First-principles data

MnO [R-3m], -3.6% biaxial strain in the (0001) plane | LDA+U | net moment: 0.00 μB per atom
LaIrCoO6 [P312] | PBEsol | energy of formation: -1.65 eV per atom
Hf5Fe4Au [P4/mmm] | MACE-MPA-0 (machine-learned potential) | elastic constant C44: 49.48 GPa | Poisson's ratio (Hill average): 0.315 | longitudinal speed of sound in a polycrystal: 4.033 km/s | transverse speed of sound in a polycrystal: 2.098 km/s | elastic Debye temperature: 275.6 K
C14H12O8S4 [P-1], uniaxial ε_[001] = +1%, ε⊥ = 0 | rVV10 | calculated smallest direct gap: 0.748 eV
LaYCN2O2 [P3m1] | LAK | volume: 15.6 Å³ per atom
Ge2HfSe2Te2 [C2/m] | rev-vdW-DF2 | density: 6.190 g/cm³ | mean distance to the nearest neighbour: 2.650 Å | lattice constant a: 12.85 Å | lattice constant b: 3.814 Å | lattice constant c: 9.257 Å | β of the conventional cell: 119.4 °
La2NiAlO6 [R-3] | MACE-MPA-0 (machine-learned potential) (remark: without LO-TO splitting) | top optical phonon: 543 cm⁻¹
PbSrBiSbO6 [F-43m] | PBEsol | volume: 15.2 Å³ per atom
ScSbIn2O6 [R3] | r2SCAN | hole mass (harmonic mean over directions): 3.882 m_e
Ti2Fe2Rh2SiAl [P-4m2] | r2SCAN | net moment: 0.12 μB per atom
CsMnNiCl6 [P312] | PBEsol | density of states within about 0.2 eV of the Fermi level: 0.538 states/eV per atom | spin polarisation near the Fermi level: 100 % | largest spin moment on one atom: 3.653 μB
Hf2CSb [P63/mmc] | r2SCAN | bulk modulus: 153 GPa
Cs2LuInI6 [P4/mmm], P4/mmm ordering, 67% unlike pairs | SevenNet-l3i5+D3(BJ) (machine-learned potential) | energy relative to the Fm-3m order: 34.32 meV/atom
Fe3Ni5 [P4/mmm], at p = 9 GPa | SevenNet-l3i5 (machine-learned potential) | volume: 10.8 Å³ per atom
ZrTeFI [R3m], R3m ordering, 55% unlike pairs | rVV10 | volume: 25.7 Å³ per atom
SiGeC2 [P3m1], at p = 2 GPa | r2SCAN | hole mass (harmonic mean over directions): 0.553 m_e